Relaxed structures from a DFT study of Pd on Si's site at the Frank partial of interstitial type in Si (Fd-3m)

They can include metastable forms and reference structures, such as a clean host or a free molecule. Learned potentials proposed many of the starting structures, and made any amorphous part.

The defect in the dipole's cell (PdSi623), relaxed in r2SCAN:
624
Lattice="20.0514 -20.3168 -0.0005 20.2121 20.3168 -0.0013 0 0 15.3992" pbc="T T T"
Si 25.358 -12.393 0.019
Si 18.651 -9.763 0.016
Si 14.122 -9.157 0.002
Si 20.901 -9.011 0.036
Si 14.137 -6.767 0.042
Si 32.244 -3.948 0.011
Si 25.581 6.777 0.027
Si 18.8 9.024 0.039
Si 21.05 9.77 0.016
Si 14.337 12.401 0.029
Si 25.374 -10.049 0.055
Si 27.658 -9.521 0.098
Si 27.654 -7.138 0.111
Si 20.929 -6.658 0.073
Si 29.913 -6.553 0.122
Si 23.21 -5.967 0.092
Si 16.372 -5.895 0.065
Si 23.259 -3.59 0.126
Si 16.385 -3.515 0.115
Si 25.552 -2.883 0.149
Si 11.798 -2.811 0.12
Si 18.664 -2.736 0.123
Si 21.05 2.751 0.118
Si 27.964 2.831 0.088
Si 23.334 3.525 0.099
Si 16.455 3.605 0.136
Si 23.343 5.907 0.056
Si 16.498 5.981 0.098
Si 9.777 6.561 0.129
Si 18.778 6.671 0.075
Si 12.041 7.144 0.117
Si 12.039 9.527 0.1
Si 14.324 10.057 0.061
Si 29.925 -4.152 0.16
Si 25.595 -0.466 0.235
Si 18.716 -0.364 0.185
Si 20.995 0.378 0.179
Si 14.167 2.896 0.165
Si 9.755 4.164 0.175
Si 14.172 0.474 0.277
Si 11.909 -0.294 0.427
Si 27.877 0.334 0.378
Si 8.291 -1.337 1.477
Si 31.432 1.375 1.503
Si 6.002 -1.137 1.604
Si 33.72 1.153 1.602
Si 19.689 -19.146 1.742
Si 33.75 -1.108 1.742
Si 5.935 1.124 1.66
Si 3.823 1.954 1.746
Si 37.74 1.982 1.719
Si 22.076 18.351 1.741
Si 17.556 -15.996 1.837
Si 6.383 -4.769 1.842
Si 8.501 -3.633 1.841
Si 35.854 -1.949 1.767
Si 31.21 3.666 1.829
Si 33.337 4.758 1.799
Si 22.125 16.008 1.839
Si 19.927 19.16 1.766
Si 24.115 -16.064 1.871
Si 19.753 -15.207 1.855
Si 26.441 -13.254 1.943
Si 13.101 -13.225 1.851
Si 19.753 -12.875 1.897
Si 15.272 -12.233 1.883
Si 21.988 -12.146 1.918
Si 15.279 -9.874 1.921
Si 10.812 -9.571 1.889
Si 17.506 -9.017 1.943
Si 10.857 -7.192 1.888
Si 33.341 -4.757 1.936
Si 35.629 -4.248 1.888
Si 6.359 4.737 1.899
Si 28.866 7.189 1.862
Si 22.2 9.029 1.943
Si 28.9 9.576 1.878
Si 24.43 9.883 1.919
Si 17.701 12.165 1.92
Si 24.433 12.242 1.886
Si 19.939 12.883 1.902
Si 26.615 13.221 1.865
Si 19.932 15.213 1.862
Si 28.74 -10.441 2.027
Si 22.012 -9.81 1.958
Si 24.288 -9.182 1.982
Si 30.999 -7.491 2.035
Si 24.311 -6.818 2.015
Si 17.524 -6.654 1.984
Si 26.591 -6.201 2.04
Si 12.979 -6.029 1.97
Si 19.787 -5.879 2.001
Si 12.967 -3.593 2.034
Si 19.822 -3.515 2.04
Si 15.228 -2.734 2.047
Si 24.5 2.749 2.027
Si 19.893 3.531 2.039
Si 26.766 3.607 2.003
Si 19.923 5.895 2.002
Si 26.739 6.042 1.957
Si 13.109 6.208 2.045
Si 22.188 6.666 1.978
Si 15.39 6.828 2.02
Si 8.693 7.495 2.039
Si 15.411 9.191 1.988
Si 17.685 9.827 1.96
Si 10.954 10.445 2.027
Si 13.255 13.241 1.964
Si 26.631 -3.793 2.071
Si 28.908 -3.147 2.125
Si 22.114 -2.784 2.053
Si 22.158 -0.407 2.098
Si 17.573 0.424 2.116
Si 24.439 0.352 2.133
Si 17.602 2.801 2.062
Si 10.791 3.156 2.135
Si 13.071 3.801 2.08
Si 15.305 -0.339 2.173
Si 28.84 -0.707 2.399
Si 10.866 0.719 2.429
Si 8.81 -0.064 3.34
Si 30.877 0.074 3.335
Si 5.023 -1.928 3.551
Si 32.539 -1.586 3.649
Si 7.127 1.595 3.585
Si 34.655 1.938 3.586
Si 20.71 -18.345 3.682
Si 2.866 -1.159 3.658
Si 36.843 -1.147 3.693
Si 2.805 1.154 3.665
Si 36.802 1.165 3.666
Si 34.518 4.229 3.742
Si 18.927 18.352 3.701
Si 20.825 -16.004 3.777
Si 23.043 -15.268 3.798
Si 16.47 -15.225 3.768
Si 23.076 -12.953 3.841
Si 16.434 -12.904 3.807
Si 18.646 -12.099 3.826
Si 11.964 -10.241 3.808
Si 14.121 -9.166 3.849
Si 9.707 -6.541 3.803
Si 5.178 -4.218 3.758
Si 9.724 -4.149 3.789
Si 32.25 -3.876 3.841
Si 7.44 3.878 3.821
Si 29.975 4.168 3.774
Si 29.998 6.556 3.794
Si 32.137 7.706 3.782
Si 25.587 9.176 3.848
Si 27.751 10.238 3.807
Si 21.051 12.11 3.83
Si 27.788 12.606 3.792
Si 23.264 12.917 3.809
Si 23.222 15.24 3.769
Si 16.645 15.271 3.815
Si 18.86 16.009 3.786
Si 25.356 -12.395 3.868
Si 25.373 -10.051 3.905
Si 18.652 -9.758 3.866
Si 27.657 -9.522 3.948
Si 20.9 -9.009 3.886
Si 14.137 -6.773 3.889
Si 20.925 -6.658 3.924
Si 23.204 -5.97 3.943
Si 16.372 -5.898 3.913
Si 23.333 3.529 3.947
Si 23.341 5.91 3.906
Si 16.499 5.983 3.949
Si 18.779 6.673 3.924
Si 25.577 6.783 3.88
Si 18.8 9.025 3.888
Si 12.038 9.523 3.949
Si 21.051 9.769 3.867
Si 14.324 10.05 3.916
Si 14.339 12.391 3.889
Si 16.616 12.958 3.851
Si 27.654 -7.14 3.962
Si 29.918 -6.558 3.975
Si 29.937 -4.161 4.017
Si 23.249 -3.593 3.979
Si 16.386 -3.517 3.962
Si 25.535 -2.885 4.003
Si 11.797 -2.812 3.97
Si 18.666 -2.737 3.969
Si 18.721 -0.364 4.027
Si 21.002 0.379 4.017
Si 21.05 2.752 3.965
Si 27.906 2.828 3.953
Si 14.167 2.896 4.014
Si 16.456 3.606 3.985
Si 9.754 4.161 4.025
Si 9.775 6.558 3.979
Si 12.04 7.141 3.966
Si 25.532 -0.462 4.104
Si 14.171 0.474 4.125
Si 27.792 0.308 4.246
Si 11.909 -0.294 4.276
Si 8.286 -1.338 5.326
Si 31.379 1.354 5.321
Si 5.998 -1.137 5.455
Si 5.914 1.124 5.513
Si 33.663 1.159 5.5
Si 19.72 -19.147 5.621
Si 35.837 -1.942 5.619
Si 33.731 -1.101 5.581
Si 3.795 1.952 5.603
Si 37.786 1.984 5.612
Si 22.076 18.349 5.597
Si 19.928 19.159 5.625
Si 24.111 -16.068 5.721
Si 17.56 -15.991 5.69
Si 19.755 -15.204 5.707
Si 13.086 -13.207 5.714
Si 19.754 -12.872 5.748
Si 15.267 -12.229 5.736
Si 10.818 -9.584 5.736
Si 10.859 -7.201 5.734
Si 6.382 -4.773 5.692
Si 35.623 -4.243 5.735
Si 8.498 -3.634 5.69
Si 31.193 3.652 5.678
Si 6.356 4.735 5.748
Si 33.311 4.784 5.675
Si 28.849 7.21 5.731
Si 28.893 9.588 5.736
Si 24.432 12.243 5.738
Si 26.617 13.215 5.716
Si 19.935 15.214 5.715
Si 22.128 16.007 5.692
Si 26.438 -13.255 5.793
Si 21.989 -12.146 5.769
Si 15.276 -9.872 5.773
Si 22.011 -9.81 5.808
Si 24.286 -9.184 5.831
Si 17.504 -9.018 5.794
Si 17.52 -6.656 5.834
Si 12.98 -6.034 5.818
Si 33.329 -4.728 5.771
Si 26.728 6.044 5.812
Si 22.189 6.667 5.831
Si 22.201 9.029 5.795
Si 15.412 9.191 5.843
Si 17.687 9.82 5.815
Si 24.43 9.885 5.773
Si 17.706 12.155 5.779
Si 19.94 12.883 5.754
Si 13.25 13.261 5.808
Si 28.739 -10.444 5.876
Si 31 -7.497 5.885
Si 24.308 -6.821 5.864
Si 26.588 -6.204 5.888
Si 19.782 -5.882 5.852
Si 26.624 -3.796 5.919
Si 12.968 -3.595 5.882
Si 19.814 -3.518 5.891
Si 22.102 -2.787 5.905
Si 15.229 -2.736 5.895
Si 24.477 2.748 5.885
Si 17.602 2.8 5.91
Si 19.893 3.532 5.889
Si 26.738 3.606 5.872
Si 13.072 3.801 5.93
Si 19.923 5.897 5.853
Si 13.109 6.208 5.895
Si 15.391 6.827 5.873
Si 8.691 7.493 5.889
Si 10.955 10.441 5.877
Si 28.902 -3.152 5.971
Si 22.125 -0.41 5.955
Si 15.305 -0.34 6.019
Si 17.574 0.423 5.96
Si 24.389 0.352 5.996
Si 10.792 3.156 5.985
Si 28.815 -0.713 6.249
Si 10.871 0.718 6.277
Si 8.814 -0.063 7.184
Si 30.849 0.09 7.188
Si 5.021 -1.927 7.404
Si 7.134 1.597 7.423
Si 32.524 -1.562 7.503
Si 2.865 -1.159 7.513
Si 36.822 -1.136 7.546
Si 2.793 1.155 7.538
Si 36.765 1.177 7.528
Si 34.611 1.947 7.479
Si 20.696 -18.346 7.572
Si 20.825 -16.004 7.629
Si 23.044 -15.268 7.648
Si 16.469 -15.222 7.618
Si 9.71 -6.543 7.649
Si 5.177 -4.218 7.609
Si 9.726 -4.151 7.635
Si 29.97 4.166 7.625
Si 34.514 4.241 7.596
Si 29.997 6.555 7.646
Si 32.133 7.714 7.647
Si 27.789 12.605 7.647
Si 23.22 15.241 7.624
Si 18.857 16.016 7.635
Si 18.91 18.359 7.555
Si 23.075 -12.953 7.691
Si 16.433 -12.901 7.658
Si 25.355 -12.396 7.718
Si 18.645 -12.098 7.676
Si 11.962 -10.236 7.666
Si 18.651 -9.758 7.716
Si 14.12 -9.165 7.702
Si 20.899 -9.011 7.736
Si 14.136 -6.772 7.74
Si 32.248 -3.857 7.691
Si 7.441 3.88 7.669
Si 25.578 6.781 7.74
Si 18.8 9.026 7.744
Si 25.588 9.174 7.701
Si 21.051 9.77 7.719
Si 27.751 10.238 7.669
Si 21.051 12.111 7.683
Si 14.334 12.411 7.736
Si 23.264 12.919 7.661
Si 16.614 12.964 7.701
Si 16.643 15.278 7.661
Si 25.372 -10.052 7.754
Si 27.657 -9.523 7.797
Si 27.653 -7.142 7.81
Si 20.922 -6.66 7.773
Si 29.918 -6.561 7.82
Si 23.2 -5.974 7.792
Si 16.37 -5.898 7.764
Si 23.241 -3.598 7.828
Si 16.383 -3.518 7.813
Si 11.799 -2.813 7.818
Si 18.661 -2.738 7.821
Si 21.043 2.752 7.819
Si 27.897 2.825 7.811
Si 23.326 3.529 7.808
Si 16.457 3.603 7.835
Si 23.34 5.91 7.761
Si 16.5 5.98 7.799
Si 9.776 6.561 7.829
Si 18.779 6.672 7.778
Si 12.041 7.143 7.816
Si 12.039 9.525 7.8
Si 14.321 10.064 7.765
Si 29.936 -4.167 7.859
Si 25.525 -2.892 7.85
Si 25.502 -0.47 7.946
Si 18.707 -0.365 7.88
Si 20.979 0.379 7.872
Si 14.168 2.895 7.864
Si 9.755 4.163 7.875
Si 14.176 0.474 7.974
Si 11.913 -0.295 8.124
Si 27.752 0.299 8.084
Si 8.294 -1.337 9.172
Si 31.357 1.364 9.177
Si 6.007 -1.137 9.302
Si 33.714 -1.071 9.447
Si 5.939 1.124 9.357
Si 33.641 1.191 9.431
Si 3.829 1.956 9.445
Si 22.066 18.354 9.447
Si 19.65 -19.141 9.499
Si 17.556 -15.993 9.539
Si 6.385 -4.77 9.541
Si 8.503 -3.634 9.538
Si 35.818 -1.929 9.476
Si 37.689 1.983 9.506
Si 31.198 3.662 9.526
Si 33.324 4.779 9.535
Si 22.12 16.011 9.544
Si 19.914 19.165 9.478
Si 24.116 -16.062 9.571
Si 19.753 -15.208 9.556
Si 26.443 -13.251 9.643
Si 13.092 -13.21 9.574
Si 19.75 -12.876 9.599
Si 15.269 -12.229 9.588
Si 21.985 -12.149 9.619
Si 15.277 -9.871 9.625
Si 10.815 -9.574 9.589
Si 17.504 -9.017 9.645
Si 10.858 -7.195 9.585
Si 33.332 -4.701 9.624
Si 35.625 -4.232 9.581
Si 6.361 4.739 9.598
Si 28.865 7.189 9.598
Si 22.201 9.029 9.646
Si 28.9 9.575 9.595
Si 24.43 9.884 9.623
Si 17.7 12.17 9.635
Si 24.434 12.242 9.588
Si 19.937 12.888 9.604
Si 26.617 13.22 9.566
Si 19.926 15.22 9.568
Si 28.743 -10.437 9.727
Si 22.008 -9.814 9.658
Si 24.283 -9.189 9.681
Si 31.004 -7.488 9.733
Si 24.302 -6.828 9.714
Si 17.52 -6.655 9.685
Si 26.581 -6.214 9.736
Si 12.979 -6.03 9.669
Si 19.782 -5.883 9.702
Si 12.967 -3.594 9.733
Si 19.813 -3.519 9.742
Si 15.229 -2.735 9.746
Si 24.484 2.744 9.738
Si 19.891 3.53 9.742
Si 26.755 3.596 9.746
Si 19.923 5.894 9.704
Si 26.739 6.035 9.668
Si 13.11 6.209 9.745
Si 22.188 6.666 9.684
Si 15.391 6.828 9.719
Si 8.695 7.499 9.739
Si 15.411 9.192 9.687
Si 17.684 9.83 9.668
Si 10.958 10.448 9.727
Si 13.249 13.281 9.661
Si 26.61 -3.815 9.765
Si 28.883 -3.176 9.805
Si 22.1 -2.79 9.757
Si 22.11 -0.412 9.803
Si 24.366 0.349 9.837
Si 17.573 0.423 9.818
Si 17.601 2.799 9.763
Si 10.792 3.156 9.834
Si 13.072 3.801 9.78
Si 15.305 -0.339 9.873
Si 28.759 -0.758 10.051
Si 10.873 0.718 10.126
Si 8.818 -0.067 11.035
Si 30.772 0.037 10.988
Si 5.029 -1.928 11.248
Si 7.141 1.596 11.277
Si 20.737 -18.343 11.39
Si 32.53 -1.488 11.395
Si 2.875 -1.159 11.355
Si 36.814 -1.115 11.397
Si 2.825 1.154 11.367
Si 36.617 1.191 11.432
Si 18.9 18.367 11.408
Si 20.831 -16.001 11.477
Si 23.048 -15.262 11.498
Si 16.475 -15.231 11.47
Si 16.43 -12.907 11.511
Si 23.081 -12.947 11.541
Si 18.642 -12.101 11.527
Si 11.967 -10.22 11.515
Si 9.709 -6.54 11.501
Si 5.18 -4.218 11.457
Si 9.726 -4.149 11.487
Si 7.443 3.88 11.519
Si 30.03 4.149 11.506
Si 34.528 4.211 11.45
Si 30.035 6.545 11.515
Si 32.142 7.738 11.499
Si 27.749 10.243 11.515
Si 21.051 12.111 11.529
Si 27.789 12.609 11.494
Si 23.264 12.919 11.508
Si 23.223 15.241 11.469
Si 16.622 15.309 11.529
Si 18.845 16.023 11.489
Si 25.361 -12.388 11.568
Si 25.379 -10.043 11.604
Si 18.65 -9.76 11.567
Si 27.665 -9.51 11.648
Si 14.125 -9.155 11.553
Si 20.897 -9.014 11.586
Si 14.139 -6.766 11.591
Si 20.92 -6.664 11.624
Si 23.197 -5.98 11.642
Si 16.373 -5.894 11.614
Si 32.277 -3.813 11.559
Si 34.404 1.909 11.553
Si 23.342 5.907 11.61
Si 16.499 5.981 11.648
Si 18.778 6.671 11.626
Si 25.579 6.779 11.586
Si 18.8 9.023 11.59
Si 25.589 9.173 11.55
Si 12.039 9.527 11.649
Si 21.05 9.77 11.567
Si 14.324 10.058 11.609
Si 14.336 12.402 11.576
Si 16.607 12.986 11.56
Si 27.667 -7.123 11.66
Si 29.935 -6.539 11.669
Si 29.961 -4.133 11.704
Si 23.236 -3.609 11.68
Si 16.385 -3.515 11.664
Si 25.518 -2.91 11.699
Si 11.799 -2.812 11.669
Si 18.664 -2.736 11.672
Si 18.715 -0.364 11.736
Si 20.992 0.378 11.733
Si 21.047 2.751 11.671
Si 27.957 2.783 11.676
Si 14.167 2.896 11.714
Si 23.33 3.525 11.657
Si 16.455 3.605 11.685
Si 9.757 4.164 11.724
Si 9.777 6.561 11.678
Si 12.042 7.144 11.666
Si 25.465 -0.502 11.776
Si 14.174 0.474 11.826
Si 27.693 0.289 11.883
Si 11.912 -0.294 11.976
Si 30.347 1.362 12.923
Si 8.293 -1.338 13.024
Si 6.004 -1.136 13.152
Si 5.937 1.125 13.207
Si 19.726 -19.148 13.307
Si 35.77 -1.842 13.322
Pd 32.834 1.286 13.285
Si 3.825 1.955 13.293
Si 37.788 1.972 13.286
Si 31.369 3.548 13.346
Si 22.083 18.347 13.289
Si 19.939 19.16 13.314
Si 24.116 -16.063 13.42
Si 17.57 -16.002 13.387
Si 19.76 -15.203 13.406
Si 13.108 -13.151 13.426
Si 19.757 -12.871 13.447
Si 15.284 -12.203 13.438
Si 10.814 -9.571 13.439
Si 10.858 -7.193 13.437
Si 6.384 -4.77 13.391
Si 35.588 -4.169 13.442
Si 8.501 -3.634 13.389
Si 33.672 -0.916 13.38
Si 6.361 4.739 13.447
Si 33.368 4.857 13.359
Si 28.862 7.205 13.431
Si 28.898 9.585 13.437
Si 24.433 12.244 13.437
Si 26.616 13.22 13.415
Si 19.931 15.217 13.41
Si 22.127 16.006 13.389
Si 26.442 -13.252 13.492
Si 21.992 -12.141 13.468
Si 15.288 -9.853 13.475
Si 22.017 -9.804 13.508
Si 24.295 -9.173 13.531
Si 17.512 -9.006 13.495
Si 17.526 -6.647 13.536
Si 12.98 -6.029 13.519
Si 33.322 -4.737 13.468
Si 26.745 6.03 13.506
Si 22.187 6.666 13.53
Si 22.2 9.029 13.494
Si 15.411 9.192 13.537
Si 17.685 9.824 13.512
Si 24.429 9.885 13.471
Si 17.703 12.161 13.475
Si 19.938 12.886 13.45
Si 13.253 13.254 13.5
Si 28.742 -10.439 13.576
Si 31 -7.487 13.584
Si 24.322 -6.807 13.563
Si 26.608 -6.18 13.587
Si 19.787 -5.877 13.553
Si 26.658 -3.763 13.615
Si 12.968 -3.592 13.584
Si 19.818 -3.514 13.593
Si 28.953 -3.098 13.648
Si 22.106 -2.787 13.608
Si 15.229 -2.734 13.597
Si 24.497 2.74 13.582
Si 17.601 2.8 13.613
Si 19.891 3.53 13.591
Si 26.765 3.586 13.567
Si 13.071 3.801 13.63
Si 19.923 5.895 13.553
Si 13.109 6.209 13.594
Si 15.39 6.828 13.569
Si 8.695 7.497 13.588
Si 10.956 10.448 13.577
Si 22.138 -0.411 13.665
Si 15.305 -0.339 13.724
Si 24.409 0.342 13.704
Si 17.573 0.423 13.668
Si 10.791 3.157 13.685
Si 28.928 -0.595 13.866
Si 10.871 0.719 13.977
Si 8.816 -0.066 14.887
Si 31.126 0.152 14.868
Si 34.518 1.821 14.95
Si 5.028 -1.928 15.099
Si 7.138 1.596 15.128
Si 20.735 -18.343 15.237
Si 32.57 -1.688 15.233
Si 2.872 -1.159 15.205
Si 36.851 -1.138 15.24
Si 2.824 1.154 15.219
Si 36.717 1.168 15.164
Si 34.521 4.14 15.249
Si 18.93 18.35 15.241
Si 20.831 -16.002 15.327
Si 16.459 -15.255 15.311
Si 23.047 -15.264 15.348
Si 5.179 -4.218 15.307
Si 9.725 -4.148 15.338
Si 30.06 4.129 15.265
Si 30.031 6.529 15.325
Si 32.134 7.736 15.345
Si 27.788 12.61 15.344
Si 23.223 15.24 15.32
Si 16.631 15.299 15.346
Si 18.855 16.011 15.332
Si 23.078 -12.95 15.39
Si 16.427 -12.924 15.354
Si 18.64 -12.108 15.375
Si 11.961 -10.221 15.367
Si 9.709 -6.539 15.352
Si 7.442 3.88 15.37
Si 25.589 9.172 15.395
Si 27.748 10.244 15.361
Si 21.051 12.111 15.378
Si 23.264 12.918 15.358
Si 16.609 12.978 15.39
